Calculated properties

[r2SCAN+rVV10] Hf6CoPd2 (Amm2), (010) surface, 20.6 Å film (remark: doubtful: it includes the strain energy of another functional's geometry): γ_surf = 1.82 J/m^2
[PBEsol] Cu2Co2Cl6IBr (P1): calculated band gap = 0.00 eV
[vdW-DF3-opt1] indium sulfide (In₂S) (R3̄m, rhombohedral), neutral interstitial indium (Inᵢ), 24-atom cell, In-rich (remark: doubtful: it includes the strain energy of another functional's geometry): E_f = 1.01 eV
[PBEsol] indium nickel germanide (InNiGe) (F4̄3m, cubic), (110) face, 8.4 Å film: calculated band gap = 0.00 eV
[PET-MAD-S 1.6 (machine-learned potential)] CuCd2AlS4 (I-4): E_form = -0.91 eV/atom
[MACE-MPA-0 (machine-learned potential)] intermetallic Nb₄W₃ (R3̄m, rhombohedral): mean atomic volume = 17.2 Å^3/atom
[HISS] Ir8Cu (I4/mmm), (100) surface, 12.1 Å film: electronic density of states near the Fermi level (within about 0.2 eV) = 0.749 states/eV per atom
[r2SCAN+rVV10] BaSrCrO4 (P21/m), (110) surface, 8.0 Å film: ionization potential (IP) = 2.66 eV
[r2SCAN] WMo2S5Te (Cm): calculated band gap = 0.98 eV
[LDA] MgY2N (P63/mmc), Cd substituting for Mg, 1 in 8 (remark: doubtful: it includes the strain energy of another functional's geometry): substitution energy E_sub = -0.39 eV
[r2SCAN+rVV10] rutile GeO₂ (P4₂/mnm, tetragonal), bismuth incorporated on the germanium sublattice (Bi_Ge), 1 in 8 (remark: doubtful): total magnetic moment per cell = 0.249 μ_B, maximum local spin moment = 0.061 μ_B
[rev-vdW-DF2] intermetallic Mg₅Zr₄, (101) film, about 8 Å thick ({103} on the underlying tetragonal axes): work function = 3.76 eV